First-principles data

[r²SCAN] Ca3Ru2S7 (space group C2/m), at 1 GPa: DOS near EF (about ±0.4 eV) = 0.417 states/eV per atom
[vdW-DF] TaWSe4 (space group C2/m), under uniaxial strain of +3% in the [001] direction (remark: doubtful): DOS near EF (about ±0.4 eV) = 0.454 states/eV per atom
[r²SCAN] CoAl2 (space group I4/mmm): DOS near EF (about ±0.4 eV) = 0.523 states/eV per atom
[PBEsol] calcium ruthenium trioxide (space group I4/mcm): DOS near EF (about ±0.4 eV) = 0.699 states/eV per atom, near-EF spin polarization = -9.33 %, largest local magnetic moment (spin contribution) = 0.241 μ_B
[PBE] NbWAl2N4 (space group P3m1): DOS near EF (about ±0.4 eV) = 0.543 states/eV per atom
[PBE] V2Al5 (space group P4/mbm), +0.5% isotropic strain within the (001) plane: DOS near EF (about ±0.4 eV) = 0.603 states/eV per atom
[r2SCAN+D3(BJ)] Mo4Se3Te5 (space group Pm), at 2 GPa (remark: doubtful: the average over energy may be far from the value at the Fermi level itself, and can even change the other way): DOS near EF (about ±0.4 eV) = 0.292 states/eV per atom
[PBEsol] MnCoPt (space group I4mm): DOS near EF (about ±0.4 eV) = 1.196 states/eV per atom, largest local magnetic moment (spin contribution) = 2.861 μ_B